Computed values

At the r²SCAN+rVV10 level, monolayer CuInP2S6 in the CuInP2S6-type structure (at +2% biaxial strain, in a form with the mobile ion in the middle plane, moved towards the phosphorus, on the polar form's lattice) (remark: not checked against measurements) shows an energy difference ΔE vs. the polar structure of 290.24 meV per 10-atom cell.